DFT results

Task: estimate the LAK on r2SCAN geometries result for an O atom (bonded to 1 Ga and 2 Zn; 3.24 Å from the defect) at an O vacancy holding one H (charge +1; as H on metal; the missing O was bonded to 1 In, 1 Ga and 1 Zn; nearest metals Ga at 1.8 Å, In at 2.3 Å, Zn at 2.6 Å, Ga at 3.3 Å and Zn at 3.5 Å) in non-crystalline In–Ga–Zn oxide with [In]:[Ga]:[Zn] = 2:1:1 (remark: such values missed their lab check; a learned potential made the glass).
Answer: quadrupole coupling C_Q of ¹⁷O 4.08 MHz

Task: estimate the HSE06 on r2SCAN geometries result for an O atom (bonded to 3 In and 1 Zn; 3.37 Å from the defect) at an O vacancy (charge +2; the missing O was bonded to 1 In, 1 Ga and 1 Zn; nearest metals Zn at 2.4 Å, In at 2.5 Å, Ga at 2.7 Å, Zn at 3.0 Å and In at 3.2 Å) in amorphous InGaZnO4 with a low mass density of 5.53 g cm⁻³ (remark: such values missed their lab check; a learned potential made the glass).
Answer: quadrupole coupling C_Q of ¹⁷O -1.93 MHz